Pd4Au5, (001) film, about 12 Å thick ({100} on the underlying cubic axes), with Cu for the outermost Au by HSE06 → computed band gap 0.00 eV